formula, case, method, remark, "G_rel of the 1st TS (Ge–O formation with 2-fold H transfer, 25 °C, separated reactants as reference) [kJ/mol]"
the aqueous oxidation of the Ge-Ge bond of Ge(OGeH3)3-GeH3 (a cluster model of germanium under its native oxide) by peracetic acid, "3 further explicit waters, etchant at 1 mol/L, multistep oxidation", PBE0-D3(BJ)/SMD//B3LYP-D4, this method missed its lab check; a structure keeps a stray imaginary mode; the vibrations don't confirm a saddle, 76.6